[r²SCAN+rVV10] MnMo2S4 (space group C2/m): largest local moment = 4.11 μB, J_s = 0.00 T, E(lowest non-FM order) − E(FM) = -120 meV per magnetic atom
[r2SCAN] Sc2ZrN3 (space group Immm): elongation of the Wulff shape = 1.01, equilibrium crystal shape (ECS) flatness = 1, weighted surface energy of the Wulff shape = 1.48 J m⁻², E_form (5 nm NP) = -1.986 eV/atom, degree of sphericity of the equilibrium crystal habit = 0.81
[r²SCANh] IrGa3 (space group P4_2/n): calculated direct band gap = 0.80 eV, D_calc = 9.80 g/cm3, decomposition energy ΔE_d (compound minus competing phases) = 12 meV atom⁻¹
[PBEsol] ScTi2N (space group Cmmm), carbon at an interstitial site: binding energy of a single interstitial C atom = 0.74 eV, V(host + one C atom) − V(host) = 5.9 Å3, difference in total cell magnetic moment (with minus without one interstitial C atom) = 0.00 μB
[r²SCAN+D4] Sb2Si3O9 (space group P6_3/m): E_exf per unit area = 43.1 meV/Å^2
[r2SCAN] defect chalcopyrite CdAl2Se4: D_calc = 4.39 g/cm3, decomposition energy ΔE_d (compound minus competing phases) = -24 meV atom⁻¹, energy of cohesion = 3.60 eV/atom; vs experiment: density 4.54 g/cm³ (tetragonal, chalcopyrite type, calculated from X-ray cell)
[r2SCAN] Y2NiIr3(10-17) (space group R-3m), treated as non-magnetic: E_surf = 2.0 J m⁻²
[r2SCAN] Bi14Mo5O36(401) (space group C2): E_surf = 0.6 J m⁻²
[r²SCAN+U] Na4NpO5 (space group I4/m): ΔE for O2 release = 6.63 eV per molecule, first-step weight loss due to O2 release = 2.0 %
[r2SCAN] LiHf3Rh4 (space group P4/mmm): formation enthalpy = -0.8 eV/atom
[r2SCAN] ZrSi2-type HfSi2, carbon at an interstitial site: binding energy of a single interstitial C atom = -2.53 eV, V(host + one C atom) − V(host) = 11.0 Å3, difference in total cell magnetic moment (with minus without one interstitial C atom) = 0.00 μB
[r²SCAN+rVV10] Fe6Co (space group R-3m): largest local moment = 2.86 μB, J_s = 2.54 T, unsigned degree of spin polarisation at E_F = 57 %, E(lowest non-FM order) − E(FM) = 161 meV per magnetic atom
[r2SCAN] Li4Ge5O12 (space group P-1): net magnetic moment μ = 0.0 Bohr magnetons per atom
[r2SCAN] inverse perovskite Ba3PbO (space group Pm-3m), (110) surface: work function = 1.6 eV
[r²SCAN+rVV10] Ag2Ga2Se3S (space group C2): net magnetic moment μ = 0.0 Bohr magnetons per atom
[rev-vdW-DF2] ScTeI (space group Pmmn): net magnetic moment μ = 0.0 Bohr magnetons per atom